| formula | space group | case | functional | remark | result |
|---|---|---|---|---|---|
| monoclinic Na2KPOS3 | Cm, monoclinic | +4.5% biaxial strain parallel to (001), zero out-of-plane strain | DFT-r2SCAN | - | lowest optical-branch frequency at the BZ center (negative for an imaginary mode) 63.24 1/cm; orientationally averaged electronic relative permittivity εr,∞ 3.077; direction-averaged n(0) 1.754 |
| trigonal AlCuAg | P-3m1, trigonal | - | EAM (force field) | - | lowest optical-branch frequency at the BZ center (negative for an imaginary mode) 53.64 1/cm |
| Sc2CoIn | P4/mmm | -1.5% biaxial strain in the (100) plane, other dimensions held | HISS | - | lowest optical-branch frequency at the BZ center (negative for an imaginary mode) 131.9 1/cm |
| tetragonal Sn2YN3 | I4/mmm, tetragonal | - | DFT-r2SCAN | - | lowest optical-branch frequency at the BZ center (negative for an imaginary mode) -152.5 1/cm |
| Y6BiO12 | R-3 | -1.6% uniaxial strain along [0001] | DFT-PBEsol | - | lowest optical-branch frequency at the BZ center (negative for an imaginary mode) 125.4 1/cm |
| tetragonal GaBP2 | P-4m2, tetragonal | +1.2% equibiaxial strain in (110) | DFT-PBEsol | - | lowest optical-branch frequency at the BZ center (negative for an imaginary mode) 163.6 1/cm; Tr(κL)/3 at 300 K 72.85 W/(m·K); κL perpendicular to c at 300 K 80.82 W/(m·K); lattice contribution to the c-axis thermal conductivity at 300 K 56.90 W/(m·K); mean κ_lat of the monoisotopic crystal at T = 300 K 79.48 W/(m·K) |
| hexagonal Na2K4PAs | P-6m2, hexagonal | - | DFT-r2SCAN | - | lowest optical-branch frequency at the BZ center (negative for an imaginary mode) 60.56 1/cm |
| tetragonal AgCu3Cl4 | I-42m, tetragonal | -1.6% equibiaxial strain in (001) | GFN1-xTB (tight binding) | - | lowest optical-branch frequency at the BZ center (negative for an imaginary mode) 54.75 1/cm |
| SrCa3S4 | Cmmm | - | BEEF-vdW | - | lowest optical-branch frequency at the BZ center (negative for an imaginary mode) 104.8 1/cm |
| tetragonal InCaSr2O | P4/mmm, tetragonal | - | DFT-r2SCAN | - | lowest optical-branch frequency at the BZ center (negative for an imaginary mode) 75.94 1/cm; e-ph resistivity at 300 K (I ∥ ab) 45.62 uOhm cm; ρc (phonon-limited, 300 K) 28.88 uOhm cm; electron-phonon coupling strength λ 0.251; mean free path of electrons at 300 K 8.696 nm |
| CrSe2 | Pa-3 | - | DFT-PBEsol | - | lowest optical-branch frequency at the BZ center (negative for an imaginary mode) 92.96 1/cm |
| cubic Nb3AsN | Pm-3m, cubic | - | DFT-PBEsol | - | lowest optical-branch frequency at the BZ center (negative for an imaginary mode) -39.05 1/cm |
| monoclinic Bi2Au2RbCs3 | Pm, monoclinic | - | DFT-PBEsol | - | lowest optical-branch frequency at the BZ center (negative for an imaginary mode) 20.87 1/cm |
| triclinic In2ScKI5Cl | P1, triclinic | - | DFT-HSE06 | - | lowest optical-branch frequency at the BZ center (negative for an imaginary mode) 25.57 1/cm |
| MgZn6Se7 | R3m | - | PET-OMat-S (machine-learned potential) | - | lowest optical-branch frequency at the BZ center (negative for an imaginary mode) 26.09 1/cm; Tr(κL)/3 at 300 K 11.00 W/(m·K); κL perpendicular to c at 300 K 11.36 W/(m·K); lattice contribution to the c-axis thermal conductivity at 300 K 10.29 W/(m·K); mean κ_lat of the monoisotopic crystal at T = 300 K 11.49 W/(m·K) |
| TiV2Ga3 | Cmmm | +2.4% uniaxial strain along [010], other dimensions held | DFT-PBEsol | - | lowest optical-branch frequency at the BZ center (negative for an imaginary mode) 164.9 1/cm |
| cubic MnBa2TeO6 | Fm-3m, cubic | -1.5% equibiaxial strain in (001) | PBE0 | not the ground state | lowest optical-branch frequency at the BZ center (negative for an imaginary mode) 85.10 1/cm |
| tetragonal ZnCd2Mg3S6 | P-4m2, tetragonal | - | DFT-r2SCAN | - | lowest optical-branch frequency at the BZ center (negative for an imaginary mode) 43.27 1/cm; Tr(κL)/3 at 300 K 9.128 W/(m·K); κL perpendicular to c at 300 K 10.86 W/(m·K); lattice contribution to the c-axis thermal conductivity at 300 K 5.673 W/(m·K); mean κ_lat of the monoisotopic crystal at T = 300 K 9.449 W/(m·K) |
| tetragonal MoSbBi | I4/mmm, tetragonal | - | rVV10 | - | lowest optical-branch frequency at the BZ center (negative for an imaginary mode) 10.12 1/cm |
| hexagonal IrRuNb | P6_3/mmc, hexagonal | - | MACE-MPA-0 (machine-learned potential) | - | lowest optical-branch frequency at the BZ center (negative for an imaginary mode) 76.29 1/cm |
| monoclinic Si3C | C2/m, monoclinic | +1.5% biaxial strain parallel to (001), zero out-of-plane strain | Tersoff (force field) | - | lowest optical-branch frequency at the BZ center (negative for an imaginary mode) 153.4 1/cm |
| orthorhombic magnesium silicon nitride | Pna2_1, orthorhombic | +0.75% equibiaxial strain in (100) | DFT-PBEsol | - | lowest optical-branch frequency at the BZ center (negative for an imaginary mode) 211.8 1/cm; orientationally averaged electronic relative permittivity εr,∞ 4.439; direction-averaged n(0) 2.107 |
| tetragonal Al3NiLa | I-4m2, tetragonal | lattice fixed to that of LaNiGa3 | SevenNet-l3i5 (machine-learned potential) | - | lowest optical-branch frequency at the BZ center (negative for an imaginary mode) 66.65 1/cm |
| tetragonal Li2Be2PBi | P4mm, tetragonal | - | DFT-PBEsol | - | lowest optical-branch frequency at the BZ center (negative for an imaginary mode) 68.39 1/cm |